Relaxed structures from a DFT study of interstitial Co at the perfect screw dislocation in Si (Fd-3m)

They can include metastable forms and reference structures, such as a clean host or a free molecule. Learned potentials proposed many of the starting structures, and made any amorphous part.

The defect in the dipole's cell (CoSi576, net moment 1 μB), relaxed in r2SCAN:
577
Lattice="20.3435 -18.8596 1.9249 19.8426 18.8596 -1.9245 0 0 15.3992" pbc="T T T"
Si 28.894 9.815 -0.962
Si 13.285 8.965 -0.686
Si 26.661 9.068 -0.743
Si 13.281 6.609 -0.624
Si 24.412 13.013 -0.578
Si 17.765 5.878 -0.46
Si 24.444 5.927 -0.541
Si 19.983 6.685 -0.453
Si 19.974 9.042 -0.493
Si 15.505 9.772 -0.549
Si 22.195 9.848 -0.538
Si 15.503 12.13 -0.515
Si 22.188 12.207 -0.484
Si 17.721 12.935 -0.442
Si 17.795 3.523 -0.322
Si 17.698 15.29 -0.31
Si 19.909 16.106 -0.29
Si 13.575 -0.452 0.049
Si 15.741 0.364 -0.029
Si 39.053 0.386 0.008
Si 19.844 18.458 -0.045
Si 5.594 0.441 0.081
Si 24.657 -3.518 0.413
Si 13.508 -2.811 0.359
Si 5.486 2.786 0.359
Si 34.524 3.474 0.388
Si 28.809 0.531 0.462
Si 32.302 2.662 0.512
Si 11.322 -3.701 0.643
Si 26.885 -2.736 0.576
Si 7.718 3.507 0.61
Si 11.31 -6.02 0.716
Si 7.712 5.881 0.707
Si 30.015 6.669 0.838
Si 29.147 -9.042 0.926
Si 29.15 -6.679 0.853
Si 30.023 9.029 0.915
Si 9.057 -6.685 1.04
Si 9.928 9.011 0.979
Si 9.927 6.648 1.055
Si 31.369 -5.922 1.198
Si 27.751 3.66 1.214
Si 27.767 5.987 1.151
Si 12.165 9.752 1.2
Si 25.547 9.852 1.227
Si 31.372 -3.554 1.298
Si 14.411 5.845 1.349
Si 25.546 12.217 1.295
Si 6.763 -2.663 1.378
Si 12.207 2.677 1.352
Si 16.634 6.646 1.44
Si 23.327 6.708 1.395
Si 16.627 9.003 1.393
Si 23.32 9.067 1.368
Si 18.847 9.808 1.432
Si 14.382 12.912 1.399
Si 4.543 -3.484 1.5
Si 33.59 -2.801 1.539
Si 25.567 2.787 1.514
Si 14.428 3.486 1.494
Si 21.108 5.903 1.476
Si 18.837 12.164 1.478
Si 21.055 12.971 1.465
Si 10.289 -0.548 1.604
Si 18.92 2.736 1.635
Si 21.131 3.546 1.607
Si 21.025 15.325 1.607
Si 33.472 -0.453 1.817
Si 25.517 0.429 1.83
Si 23.351 -0.385 1.917
Si 2.192 0.417 1.907
Si 12.409 0.354 1.884
Si 19.005 0.385 1.895
Si 35.697 0.36 1.911
Si 16.795 -0.431 1.95
Si 6.674 -0.339 2.029
Si 19.154 -16.122 2.178
Si 21.366 -15.306 2.201
Si 21.285 -3.54 2.213
Si 16.838 -2.783 2.186
Si 21.347 -12.951 2.332
Si 19.092 -6.7 2.34
Si 14.625 -3.588 2.289
Si 23.496 -2.726 2.263
Si 35.656 2.705 2.262
Si 4.36 3.574 2.285
Si 16.882 -12.219 2.371
Si 23.566 -12.15 2.409
Si 16.877 -9.861 2.422
Si 23.567 -9.792 2.443
Si 19.099 -9.057 2.381
Si 14.636 -5.943 2.419
Si 21.311 -5.895 2.352
Si 14.658 -13.023 2.461
Si 25.794 -6.635 2.524
Si 10.157 -2.772 2.51
Si 12.415 -9.091 2.619
Si 25.787 -8.989 2.584
Si 12.42 -6.742 2.628
Si 28.05 -3.515 2.611
Si 31.154 3.492 2.555
Si 28.033 -5.879 2.72
Si 8.814 2.867 2.657
Si 31.153 5.856 2.692
Si 8.71 0.561 2.932
Si 28.773 0.591 2.942
Si 28.895 9.832 2.894
Si 7.936 -5.865 3.032
Si 11.061 5.846 3.048
Si 32.514 -6.759 3.121
Si 28.903 2.902 3.084
Si 26.66 6.723 3.132
Si 26.663 9.079 3.129
Si 7.948 -3.496 3.153
Si 30.257 -2.782 3.227
Si 11.064 3.48 3.185
Si 13.287 6.631 3.235
Si 13.28 8.993 3.175
Si 24.441 5.931 3.317
Si 15.505 9.781 3.303
Si 22.193 9.84 3.308
Si 15.496 12.138 3.338
Si 24.409 13.001 3.26
Si 24.454 3.574 3.44
Si 17.76 5.869 3.387
Si 19.98 6.676 3.392
Si 19.972 9.034 3.353
Si 22.187 12.198 3.361
Si 17.715 12.942 3.412
Si 34.714 -3.591 3.457
Si 3.392 -2.716 3.483
Si 15.569 2.698 3.475
Si 17.785 3.512 3.524
Si 17.689 15.299 3.548
Si 36.925 -2.784 3.557
Si 22.244 2.768 3.555
Si 19.9 16.11 3.568
Si 26.745 -0.342 3.747
Si 3.235 -0.376 3.824
Si 36.87 -0.431 3.788
Si 15.619 0.356 3.828
Si 22.292 0.419 3.824
Si 39.077 0.385 3.837
Si 19.819 18.459 3.837
Si 13.391 -0.459 3.931
Si 20.105 -0.402 3.855
Si 5.403 0.436 3.901
Si 32.506 0.361 3.861
Si 22.492 -16.093 4.1
Si 18.03 -15.344 4.137
Si 17.956 -3.568 4.127
Si 20.167 -2.754 4.106
Si 30.398 -0.564 4.141
Si 13.496 -2.803 4.208
Si 5.471 2.795 4.211
Si 34.522 3.49 4.248
Si 18.007 -12.987 4.275
Si 24.687 -12.932 4.337
Si 20.228 -12.18 4.267
Si 20.222 -9.822 4.309
Si 15.759 -6.725 4.332
Si 22.44 -6.659 4.303
Si 17.977 -5.923 4.258
Si 24.64 -3.489 4.251
Si 13.541 -12.238 4.432
Si 15.76 -9.081 4.363
Si 22.445 -9.018 4.353
Si 24.663 -5.852 4.402
Si 26.859 -2.67 4.378
Si 32.301 2.686 4.384
Si 26.911 -12.154 4.51
Si 13.541 -9.885 4.498
Si 26.913 -9.799 4.525
Si 11.263 -3.524 4.457
Si 7.658 3.683 4.497
Si 11.269 -5.899 4.552
Si 7.671 6.001 4.573
Si 29.151 -6.695 4.708
Si 30.02 6.663 4.682
Si 29.143 -9.051 4.775
Si 9.932 9.02 4.83
Si 30.023 9.024 4.76
Si 9.053 -6.665 4.898
Si 9.924 6.662 4.9
Si 31.402 -6.025 5.027
Si 27.793 5.926 5.02
Si 31.411 -3.706 5.102
Si 27.791 3.567 5.099
Si 12.16 9.776 5.075
Si 25.533 9.876 5.078
Si 25.532 12.229 5.149
Si 6.773 -2.695 5.198
Si 12.218 2.647 5.23
Si 14.413 5.83 5.198
Si 23.317 6.713 5.246
Si 16.629 9 5.241
Si 23.315 9.07 5.218
Si 4.551 -3.502 5.337
Si 14.439 3.468 5.348
Si 21.1 5.908 5.328
Si 16.636 6.64 5.29
Si 18.851 9.805 5.28
Si 18.843 12.164 5.324
Si 14.379 12.916 5.26
Si 21.063 12.974 5.312
Si 33.594 -2.812 5.386
Si 25.576 2.797 5.37
Si 8.693 0.53 5.454
Si 18.911 2.737 5.483
Si 21.121 3.553 5.458
Si 21.037 15.33 5.452
Si 33.66 -0.453 5.702
Si 6.572 -0.372 5.733
Si 18.979 0.386 5.733
Si 25.652 0.451 5.672
Si 16.788 -0.433 5.76
Si 23.443 -0.37 5.761
Si 2.186 0.414 5.81
Si 35.824 0.361 5.774
Si 12.31 0.323 5.878
Si 19.163 -16.124 6.024
Si 21.375 -15.314 6.048
Si 16.832 -2.783 6.029
Si 14.621 -3.592 6.136
Si 21.292 -3.53 6.066
Si 23.505 -2.713 6.118
Si 35.674 2.703 6.105
Si 4.355 3.573 6.142
Si 21.353 -12.958 6.181
Si 16.885 -12.21 6.224
Si 19.102 -9.049 6.234
Si 19.096 -6.693 6.193
Si 21.315 -5.886 6.204
Si 14.663 -13.012 6.321
Si 23.573 -12.155 6.259
Si 16.88 -9.853 6.275
Si 23.566 -9.799 6.292
Si 14.636 -5.946 6.26
Si 12.411 -9.084 6.441
Si 25.793 -9.018 6.426
Si 12.412 -6.727 6.43
Si 25.787 -6.656 6.364
Si 28.006 -3.503 6.419
Si 8.824 2.753 6.363
Si 31.129 3.492 6.42
Si 10.168 -2.882 6.504
Si 31.14 5.86 6.545
Si 28.011 -5.871 6.555
Si 30.374 -0.589 6.619
Si 28.893 9.822 6.74
Si 10.273 -0.577 6.781
Si 7.92 -5.86 6.891
Si 30.252 -2.888 6.94
Si 11.045 5.842 6.89
Si 32.501 -6.728 7.016
Si 7.919 -3.495 7.032
Si 28.905 2.798 7.009
Si 11.033 3.475 7.007
Si 26.648 6.748 6.951
Si 13.285 8.966 7.016
Si 26.655 9.091 6.962
Si 13.282 6.61 7.078
Si 24.414 13.01 7.123
Si 17.767 5.877 7.24
Si 24.438 5.939 7.162
Si 19.986 6.684 7.249
Si 19.976 9.041 7.207
Si 15.505 9.773 7.151
Si 22.197 9.848 7.161
Si 15.503 12.131 7.185
Si 22.19 12.206 7.215
Si 34.699 -3.589 7.315
Si 3.413 -2.719 7.325
Si 15.587 2.705 7.336
Si 24.449 3.585 7.288
Si 17.721 12.935 7.258
Si 36.909 -2.782 7.42
Si 22.241 2.771 7.4
Si 17.797 3.522 7.381
Si 17.696 15.29 7.391
Si 19.908 16.106 7.411
Si 32.383 0.317 7.573
Si 22.295 0.419 7.645
Si 3.367 -0.376 7.681
Si 20.091 -0.4 7.693
Si 26.655 -0.362 7.704
Si 36.845 -0.433 7.701
Si 15.746 0.365 7.676
Si 39.041 0.384 7.719
Si 19.842 18.458 7.659
Si 13.579 -0.451 7.752
Si 5.593 0.441 7.781
Si 28.774 0.572 7.829
Si 22.485 -16.092 7.963
Si 18.04 -15.338 7.983
Si 17.951 -3.562 7.976
Si 20.164 -2.75 7.956
Si 18.014 -12.984 8.122
Si 20.232 -12.178 8.113
Si 17.972 -5.918 8.108
Si 24.647 -3.501 8.1
Si 13.511 -2.81 8.061
Si 5.486 2.785 8.059
Si 34.52 3.471 8.084
Si 24.689 -12.931 8.197
Si 20.225 -9.823 8.157
Si 15.756 -9.078 8.214
Si 22.446 -9.019 8.201
Si 15.752 -6.721 8.183
Si 22.441 -6.662 8.152
Si 24.663 -5.861 8.247
Si 26.863 -2.689 8.247
Si 32.301 2.649 8.201
Si 13.529 -12.224 8.283
Si 13.528 -9.86 8.346
Si 11.324 -3.699 8.343
Si 7.719 3.507 8.309
Si 26.905 -12.132 8.408
Si 26.909 -9.782 8.401
Si 11.311 -6.017 8.417
Si 7.712 5.882 8.406
Si 29.143 -6.675 8.547
Si 30.021 6.677 8.538
Si 29.144 -9.038 8.623
Si 30.026 9.035 8.615
Si 9.059 -6.68 8.741
Si 9.927 9.013 8.675
Si 9.927 6.65 8.753
Si 31.354 -5.9 8.893
Si 27.757 3.702 8.904
Si 27.767 6.017 8.852
Si 12.161 9.763 8.897
Si 25.548 9.855 8.939
Si 31.336 -3.524 8.99
Si 14.412 5.844 9.048
Si 25.547 12.219 9.001
Si 6.764 -2.663 9.077
Si 12.208 2.677 9.052
Si 16.635 6.646 9.14
Si 23.325 6.716 9.099
Si 16.628 9.003 9.092
Si 23.32 9.072 9.07
Si 18.848 9.807 9.132
Si 14.378 12.914 9.098
Si 4.545 -3.486 9.199
Si 33.566 -2.801 9.242
Si 25.575 2.817 9.214
Si 14.429 3.486 9.194
Si 21.108 5.906 9.182
Si 18.838 12.163 9.177
Si 21.056 12.97 9.164
Si 10.29 -0.548 9.303
Si 18.923 2.737 9.34
Si 21.134 3.549 9.315
Si 21.027 15.323 9.305
Si 33.408 -0.462 9.554
Si 23.366 -0.372 9.625
Si 2.191 0.416 9.608
Si 12.41 0.354 9.585
Si 19.007 0.388 9.616
Si 35.651 0.354 9.631
Si 25.528 0.468 9.567
Si 16.797 -0.429 9.662
Si 6.676 -0.339 9.727
Si 19.151 -16.123 9.882
Si 21.363 -15.308 9.903
Si 21.293 -3.534 9.915
Si 16.841 -2.782 9.89
Si 21.345 -12.952 10.033
Si 19.096 -6.697 10.04
Si 14.627 -3.586 9.991
Si 23.506 -2.715 9.964
Si 35.641 2.701 9.965
Si 4.36 3.574 9.985
Si 16.882 -12.219 10.071
Si 23.564 -12.15 10.109
Si 16.879 -9.86 10.122
Si 23.565 -9.793 10.142
Si 19.101 -9.054 10.082
Si 14.638 -5.941 10.12
Si 21.315 -5.889 10.053
Si 14.658 -13.024 10.158
Si 25.789 -6.636 10.218
Si 10.158 -2.771 10.211
Si 31.158 3.485 10.241
Si 12.418 -9.086 10.319
Si 25.784 -8.989 10.281
Si 12.422 -6.738 10.328
Si 28.026 -3.51 10.286
Si 28.857 0.57 10.277
Si 28.022 -5.875 10.412
Si 8.814 2.867 10.356
Si 31.158 5.849 10.386
Si 8.711 0.561 10.631
Si 28.897 9.831 10.596
Si 7.937 -5.863 10.734
Si 28.913 2.852 10.722
Si 11.061 5.848 10.746
Si 32.505 -6.744 10.816
Si 26.671 6.712 10.847
Si 26.668 9.072 10.84
Si 7.949 -3.495 10.853
Si 30.209 -2.762 10.924
Si 11.063 3.482 10.884
Si 13.286 6.634 10.932
Si 13.279 8.996 10.869
Si 24.443 5.943 11.02
Si 15.505 9.781 11.001
Si 22.193 9.842 11.011
Si 15.497 12.138 11.034
Si 24.409 13.002 10.964
Si 24.461 3.592 11.14
Si 17.76 5.87 11.088
Si 19.979 6.679 11.095
Si 19.972 9.036 11.055
Si 22.187 12.199 11.063
Si 17.716 12.942 11.109
Si 34.704 -3.589 11.154
Si 3.394 -2.717 11.182
Si 15.569 2.698 11.176
Si 17.785 3.514 11.226
Si 17.69 15.298 11.242
Si 36.917 -2.784 11.255
Si 22.258 2.769 11.26
Si 19.902 16.109 11.264
Si 26.928 -0.329 11.366
Si 3.239 -0.377 11.521
Si 36.856 -0.43 11.489
Si 15.615 0.357 11.532
Si 22.336 0.42 11.546
Si 39.068 0.385 11.537
Si 19.825 18.459 11.529
Si 13.388 -0.459 11.633
Si 20.135 -0.397 11.57
Si 32.374 0.318 11.618
Si 5.406 0.437 11.599
Si 22.492 -16.094 11.801
Si 18.02 -15.348 11.839
Si 17.964 -3.565 11.829
Si 20.177 -2.75 11.811
Si 30.179 -0.533 11.813
Si 13.496 -2.803 11.909
Si 5.472 2.795 11.91
Si 34.5 3.475 11.949
Si 18.003 -12.99 11.976
Si 24.688 -12.932 12.036
Si 20.225 -12.18 11.967
Si 20.223 -9.821 12.009
Si 15.762 -6.724 12.032
Si 22.448 -6.653 12.002
Si 17.981 -5.921 11.959
Si 24.661 -3.478 11.952
Si 13.542 -12.239 12.129
Si 15.762 -9.081 12.063
Si 22.447 -9.015 12.053
Si 24.674 -5.845 12.1
Si 26.889 -2.654 12.083
Si 32.273 2.664 12.088
Si 26.911 -12.152 12.209
Si 13.543 -9.886 12.197
Si 26.913 -9.797 12.223
Si 11.263 -3.524 12.158
Si 7.658 3.684 12.196
Si 11.27 -5.899 12.253
Si 7.671 6.003 12.272
Si 29.15 -6.691 12.399
Si 30.027 6.653 12.377
Si 29.143 -9.048 12.471
Si 9.932 9.022 12.527
Si 30.023 9.016 12.458
Si 9.054 -6.665 12.599
Si 9.924 6.664 12.599
Si 31.396 -6.008 12.724
Si 27.82 5.866 12.717
Si 31.398 -3.682 12.79
Si 27.829 3.477 12.788
Si 12.16 9.776 12.77
Si 25.535 9.873 12.782
Si 6.773 -2.695 12.898
Si 12.217 2.648 12.929
Si 14.411 5.832 12.895
Si 16.627 9.001 12.939
Si 23.315 9.071 12.921
Si 25.533 12.227 12.852
Si 4.551 -3.501 13.038
Si 14.436 3.469 13.047
Si 21.101 5.909 13.028
Si 16.633 6.641 12.99
Si 23.317 6.715 12.95
Si 18.849 9.807 12.98
Si 18.842 12.165 13.022
Si 14.382 12.913 12.957
Si 21.062 12.974 13.012
Si 33.588 -2.812 13.086
Si 25.591 2.798 13.059
Si 8.692 0.531 13.153
Si 18.914 2.738 13.183
Si 21.125 3.554 13.158
Si 21.037 15.331 13.151
Si 33.629 -0.456 13.403
Si 6.572 -0.371 13.433
Co 28.29 -0.046 13.376
Si 18.983 0.386 13.432
Si 25.811 0.467 13.356
Si 16.791 -0.433 13.459
Si 23.558 -0.384 13.457
Si 2.191 0.415 13.505
Si 35.8 0.361 13.469
Si 12.305 0.323 13.578
Si 19.159 -16.125 13.723
Si 21.372 -15.315 13.747
Si 16.832 -2.783 13.728
Si 14.621 -3.593 13.835
Si 21.307 -3.526 13.768
Si 23.532 -2.723 13.827
Si 35.666 2.702 13.803
Si 4.356 3.573 13.84
Si 21.352 -12.959 13.88
Si 16.877 -12.217 13.924
Si 19.101 -9.051 13.934
Si 19.1 -6.692 13.893
Si 21.323 -5.884 13.904
Si 14.654 -13.023 14.02
Si 23.572 -12.156 13.958
Si 16.878 -9.857 13.974
Si 23.567 -9.8 13.991
Si 14.636 -5.947 13.96
Si 12.411 -9.088 14.141
Si 25.795 -9.019 14.125
Si 12.412 -6.731 14.13
Si 25.792 -6.657 14.065
Si 28.025 -3.516 14.131
Si 8.823 2.753 14.063
Si 31.118 3.475 14.123
Si 10.166 -2.882 14.204
Si 31.132 5.847 14.248
Si 28.018 -5.882 14.256
Si 10.27 -0.577 14.481
Si 30.311 -0.597 14.544
Si 7.92 -5.861 14.591
Si 11.044 5.844 14.589
Si 26.662 6.716 14.64
Si 32.503 -6.728 14.707
Si 7.918 -3.496 14.732
Si 30.269 -2.908 14.665
Si 11.032 3.476 14.706
Si 28.925 2.695 14.752
Si 34.706 -3.593 15.008
Si 3.412 -2.717 15.024
Si 15.585 2.706 15.033
Si 24.457 3.572 14.983
Si 36.915 -2.783 15.114
Si 22.248 2.764 15.094
Si 32.384 0.34 15.277
Si 22.334 0.41 15.318
Si 3.368 -0.374 15.379
Si 20.114 -0.402 15.376
Si 26.726 -0.427 15.431
Si 36.861 -0.432 15.378
Si 22.486 -16.091 15.66
Si 18.035 -15.34 15.682
Si 17.952 -3.563 15.673
Si 20.166 -2.752 15.652
Si 18.011 -12.986 15.821
Si 20.23 -12.181 15.812
Si 17.971 -5.92 15.806
Si 24.69 -12.931 15.896
Si 20.224 -9.825 15.856
Si 15.753 -9.082 15.914
Si 22.445 -9.023 15.9
Si 15.751 -6.724 15.882
Si 22.442 -6.667 15.853
Si 13.523 -12.234 15.984
Si 13.525 -9.868 16.045
Si 24.666 -5.874 15.951
Si 26.906 -12.132 16.107
Si 26.91 -9.782 16.101
